Q: What does r2SCAN give for non-crystalline Ga$_{0.12}$Sb$_{0.38}$Se$_{0.5}$ (remark: a learned potential made the glass)?
A: The static dielectric constant is 21.360.

Task: estimate the r2SCAN result for non-crystalline Si$_{0.46}$Sr$_{0.38}$Al$_{0.16}$O$_{1.54}$ (remark: a learned potential made the glass).
Answer: static dielectric constant 8.589